Computed values

We ran CCSD(T)//ωB97X-D3(BJ) on the gas-phase electron-impact dissociative ionization MgF + e⁻ → F⁺ + Mg + 2e⁻ (remark: not checked against measurements) and found that its 0 K thermochemical threshold energy is 21.83 eV.
When the isolated neutral B–Mn diatomic system (zero of energy at infinitely separated atoms, lowest electronic state obtained) is calculated with scalar-relativistic MP2 (remark: not checked against measurements; far from CCSD(T), as second order isn't enough), the E_int at R = 1.4 Å is -0.127 eV.
We ran vdW-DF2 on HCHO on O-precovered Ir(111) (quarter monolayer, fcc hollows, 2×2 periodicity) (molecular adsorption, coverage 0.98 nm⁻²) (remark: at best metastable, as a reacted form is lower in r2SCAN+rVV10) and found that its closest bonding distance of adsorbate C to surface Ir is 2.16 Å.
We ran vdW-DF2 on atomic F adsorbed on bare tetragonal W2N(001), of the β-Mo2N type (coverage of 0.68 nm⁻²) (remark: the same calculation in r2SCAN+rVV10 missed its lab check; may include a relaxation of the slab itself; the clean slab may have lower forms; the surface is metastable, as it has a lower form; a bond of the surface opens) and found that its ΔE_ads (negative means binding) is -5.38 eV and its ΔE_ads relative to ½ F2(g) is -4.46 eV.
When nickel replacing carbon in 3C-silicon carbide (neutral, defect concentration 1 × 10²⁰ cm⁻³) is calculated with PBEsol (partly with r²SCAN force constants) + T-matrix and Boltzmann transport (remark: the same calculation in r2SCAN missed its lab check; may not be converged in the phonon mesh; from a small supercell, whose images affect the defect strongly; the force constants are rough), the relative reduction in κph (300 K) is 76 % and the additional thermal resistivity at room temperature is 6.6 m K/kW.
When an In atom (bonded to 6 O; 3.83 Å from the defect) at an O vacancy holding one H (charge -1; as H on metal; the missing O was bonded to 4 In; nearest metals In at 1.9 Å, In at 2.0 Å, In at 2.3 Å, In at 2.3 Å and Ga at 3.5 Å) in amorphous In-Ga-Zn oxide (In:Ga:Zn = 3:1:2) is calculated with LAK on r²SCAN geometries (remark: such values missed their lab check, which had only other elements; a learned potential made the glass; metals trap two of the electrons, and in HSE06 such forms are almost never as stable as charge +1; the sign means little, as η is near 1), the ¹¹⁵In NQCC (C_Q) is 121 MHz.
We ran DFT (r2SCAN) on an O atom (bonded to 3 In and 1 Ga at 1.81 to 2.61 Å) in amorphous In-Ga-Zn oxide (In:Ga:Zn = 3:2:1) (defect-free, quenched sample 1) (remark: such values missed their lab check; a learned potential made the glass) and found that its oxygen-17 quadrupolar coupling C_Q is -3.08 MHz and its asymmetry parameter of the nuclear quadrupole interaction is 0.65.
We ran DD-PBE0 on HSE06 geometries on a gallium-on-arsenic antisite defect in ZB gallium arsenide (charge -1, spin 1/2, about C3v symmetry, nucleus: As with 4 Ga at 2.45 to 2.46 Å, 8.09 Å from the atom with the most spin, mean of 3 alike) (remark: the isotropic part lacks core polarization) and found that its isotropic hyperfine coupling to arsenic-75 is 11.3 MHz and its axial hyperfine interaction parameter b for ⁷⁵As (where A∥ = a + 2b) is 6.06 MHz.